Calculated properties

Task: estimate the r²SCAN with HSE06 band edges result for a Fe-for-C substitution in Si2CN4 (silicon carbodiimide nitride) (Aea2) (remark: the carriers may be the host's own; a charge may not be stable; this method missed its lab check).
Answer: lowest stable charge -3 e

Q: What does DD-RSH-CAM give for a Cd-for-Sr substitution in cubic STO?
A: The lowest stable charge is 0.00 e.

Task: estimate the HSE06 result for an interstitial Au atom in FeSi-type ruthenium monosilicide (remark: a lower state may be missing; a further charge may be stable; this method missed its lab check).
Answer: lowest stable charge -1 e

Task: estimate the r²SCAN with HSE06 band edges result for an interstitial Mn atom in C40 molybdenum disilicide (remark: a lower state may be missing; a charge may not be stable; a further charge may be stable; this method missed its lab check).
Answer: lowest stable charge -2 e